Q: What does RPBE give for diffusion of the Al self-interstitial along the (211) twin boundary in θ-CuAl2 (remark: not checked against measurements; the defect's lowest form includes an antisite, and might come apart)?
A: The defect formation energy at the boundary minus that of the same defect in bulk CuAl₂ is -0.59 eV.

Task: estimate the DFT (r2SCAN) result for diffusion of the Cu vacancy along the metastable form of the coincidence interface of Al-terminated θ-CuAl2(001) with Ta-terminated WC-type TaN(0001) (commensurate 3:15 interface supercell, rotated 15°, TaN strained 0.1%/-3.7%) (remark: this method missed its lab check; an idealized interface; the clean interface may be only metastable).
Answer: defect formation energy at the boundary minus that of the same defect in bulk CuAl₂ -1.12 eV